a-Al2O3 with an OH site density of 7.2 sites/nm², MoO2Cl2 adsorbed on a full inhibitor layer of (dimethylamino)dimethyl(3,3,3-trifluoropropyl)silane (bound by SiMe2(C2H4CF3)(NMe2) + H* → SiC5H10F3* + C2H7N; 1.8 per nm²), less one molecule per cell,, 1.11 nm² supercell, gas pressure 10 Pa | transition-state theory on HSE06-D3(BJ)//r2SCAN+rVV10 (remark: not checked against measurements; one patch of a glass that a learned potential made; the slab has a lower form; with estimated vibrations) | lg θ_eq for molecular adsorption at 400 °C, with no reactions considered: -1.6
a-SiO2 with an OH site density of 4.1 sites/nm², Co(CO)3(NO) adsorbed on a full inhibitor layer of (dimethylamino)trimethylsilane (bound by SiMe3(NMe2) + H* → SiC3H9* + C2H7N; 2.8 per nm²), 1.45 nm² supercell, gas pressure 10 Pa | transition-state theory on r2SCAN+rVV10 (remark: not checked against measurements; one patch of a glass that a learned potential made; the slab has a lower form; with estimated vibrations) | lg θ_eq for molecular adsorption at 250 °C, with no reactions considered: -9.0
amorphous MoO3 with an OH density of 4.1 nm⁻², as a model of native Mo oxide, Mo(C6H6)2 adsorbed, 1.46 nm² supercell, gas pressure 10 Pa | transition-state theory on optB88-vdW//r2SCAN+rVV10 (remark: not checked against measurements; a structure isn't fully relaxed; one patch of a glass that a learned potential made) | lg θ_eq for molecular adsorption at 250 °C, with no reactions considered: 0.0
Pt(111) (clean surface), HfCl4 adsorbed on a full inhibitor layer of pyridine (bound by pyridine → C5H4N* + ½ H2; 4.2 per nm²), less one molecule per cell,, 1.67 nm² supercell, gas pressure 10 Pa | transition-state theory on optB88-vdW//r2SCAN+rVV10 (remark: not checked against measurements; it binds more strongly between the inhibitors; rates may be too high at low temperature; with estimated vibrations) | lg θ_eq for molecular adsorption at 250 °C, with no reactions considered: -4.8